BiSbTe3, nanosheet by GGA-PBE -> electron affinity 4.4 eV
BiSb3S6, nanosheet by GGA-PBEsol -> electron affinity 5.2 eV
WMoSe4, nanosheet, both in-plane lattice constants changed by +2% by LDA -> electron affinity 4.1 eV
SnHgBi4Te8, sheet by HSE06@PBE (remark: doubtful) -> electron affinity 4.9 eV